{"compound": "RbLaRu2O6", "space_group": "P4/mmm, tetragonal", "method": "LDA", "N(E) within ~0.2 eV of E_F [states/eV per atom]": 0.728, "maximum site-projected spin moment [μ_B]": 0.000}
{"compound": "cubic Laves phase GdPt2", "method": "PBEsol", "N(E) within ~0.2 eV of E_F [states/eV per atom]": 0.499, "maximum site-projected spin moment [μ_B]": 6.762}
{"compound": "RhPd", "space_group": "P4/mmm, tetragonal", "method": "PBE", "N(E) within ~0.2 eV of E_F [states/eV per atom]": 1.731, "mean carrier speed at the Fermi energy [10⁵ m/s]": 3.599}
{"compound": "MnN", "space_group": "Fm-3m", "experiment": "MnN (θ, tetragonally distorted rocksalt, I4/mmm): ordered moment 3.3 μB (for Mn, 298 K, neutron powder diffraction)", "method": "WC", "remark": "not the ground state", "N(E) within ~0.2 eV of E_F [states/eV per atom]": 0.600, "mean carrier speed at the Fermi energy [10⁵ m/s]": 5.121, "spin polarisation of the electronic states near the Fermi level [%]": -21.02, "maximum site-projected spin moment [μ_B]": 2.486}